Computed values

Pt on Ga's site in wurtzite GaN in P63mc (charge 0, spin 3/2, about C3v symmetry, nucleus: Pt with 4 N at 2.09 to 2.10 Å, part of the defect and with the most spin) was studied in HSE06 hybrid DFT (remark: transition-metal guests' couplings missed their lab check; the orbital term is left out, and may be large), where its axial component (A∥ − A_iso)/2 of the ¹⁹⁵Pt hyperfine tensor equals 2.07 MHz. The H_i–Pt_Si complex in diamond cubic Si in Fd-3m, #227 (charge 0, spin 1/2, about Cs symmetry, nucleus: Pt with 1 H at 1.62 Å and 4 Si at 2.37 to 2.38 Å, part of the defect and with the most spin) was studied in r2SCAN on HSE06 geometries (remark: transition-metal guests' couplings missed their lab check; the orbital term is left out, and may be large; in a test radical the isotropic part was over 25% off the all-electron value), where its axial component (A∥ − A_iso)/2 of the ¹⁹⁵Pt hyperfine tensor equals 246 MHz. Within r2SCAN on HSE06 geometries, the point defect Pt_Ga in InGaZnO4 in P2/m, #10 (Ga and Zn ordered in rows, charge 0, spin 1/2, about Cs symmetry, nucleus: Pt with 5 O at 2.02 to 2.18 Å, part of the defect and with the most spin) (remark: transition-metal guests' couplings missed their lab check; the orbital term is left out, and may be large; in a test radical the isotropic part was over 25% off the all-electron value) is found to have an axial component (A∥ − A_iso)/2 of the ¹⁹⁵Pt hyperfine tensor of 211 MHz. The point defect Pt_i in beta-Si3N4 (charge +1, spin 1/2, about Ci symmetry, nucleus: Pt with 6 N at 2.40 to 2.67 Å, part of the defect and with the most spin) was studied in r2SCAN on HSE06 geometries (remark: transition-metal guests' couplings missed their lab check; the orbital term is left out, and may be large; in a test radical the isotropic part was over 25% off the all-electron value), where its axial component (A∥ − A_iso)/2 of the ¹⁹⁵Pt hyperfine tensor equals -240 MHz. The point defect Pt_i in quartz (SiO2) in P3_221, #154 (charge +1, spin 1/2, about C2 symmetry, nucleus: Pt with 2 O at 2.05 Å, part of the defect and with the most spin) was studied in HSE06 hybrid DFT (remark: transition-metal guests' couplings missed their lab check; the orbital term is left out, and may be large), where its axial component (A∥ − A_iso)/2 of the ¹⁹⁵Pt hyperfine tensor equals 314 MHz.